DFT results

| formula | space group | method | remark | energy of mixing from Rh and Pt in the Fm-3m structure [meV/atom] |
|---|---|---|---|---|
| Pt3Rh5 | I4/mmm | DFT-PBE | doubtful | -15.50 |